PBEsol gives Mn₄RhAu₃Sb₄ (space group P-43m) a D_calc of 9.467 g/cm^3, an average nearest-neighbor distance of 2.656 angstrom, an a of 6.263 angstrom, an average distance d_avg from Rh to the 8 nearest atoms of 2.632 angstrom and an average distance d_avg from Au to the 8 nearest atoms of 2.740 angstrom.
HSE06 predicts that Lu₂C₃N₆ (space group R32) has a theoretical largest Eg near the Fermi energy of 4.952 eV and a theoretical electronic gap between occupied and empty levels of 4.952 eV.
HSE06 gives the (11-20) face of ZrCuGa (space group P-6m2) (d_slab = 10.4 Å) an electron work function of 4.23 eV.
r²SCAN predicts that ordered Ba₁.₅Sr₁.₂₅Ca₀.₂₅Mg (space group C2/m) has a density of electronic states g(E) within roughly 0.4 eV on either side of the Fermi level of 1.175 states/eV per atom and a mixing enthalpy with respect to Immm Ba₃Sr₃Mg₂ and Immm Ba₃Ca₃Mg₂ of 2.607 meV atom⁻¹.